{"compound": "CdPSe3", "space_group": "R-3, #148", "system": "2D sheet, 1 ML", "method": "DFT (LDA)", "electron affinity [eV]": 4.61}
{"compound": "InS", "system": "Sb substituting for S in a sheet, 5.56% Sb", "method": "DFT (PBE)", "height between the outermost atoms [Å]": 5.609, "mean distance from the doped site to its 3 nearest neighbours [Å]": 2.772, "change in area per atom [%]": 2.457}
{"compound": "Cs2InBiBr4Cl2", "space_group": "I4/mmm, #139", "method": "PET-OMat-S (machine-learned potential)", "highest zone-centre vibration of the computed cell [cm⁻¹]": 218.9}
{"compound": "ordered AlP0.25Sb0.75", "space_group": "Pmm2, #25", "system": "germanium incorporated on the phosphorus sublattice, +2% biaxial strain in the (001) plane, 1/4 doping", "method": "DFT (PBEsol)", "lattice constant a [Å]": 4.321, "lattice constant b [Å]": 8.661, "lattice constant c [Å]": 5.863, "mean distance from the doped site to its 4 nearest neighbours [Å]": 2.503, "change in volume per atom [%]": 0.368}